Formula, System, Theory, Total spin moment per cell [μ_B], Maximum local spin moment [μ_B]
montebrasite (LiHAlPO5), "silicon at the aluminum position (site 1 of 2), substituted fraction x = 1/4", r²SCAN+rVV10, 1, 0.335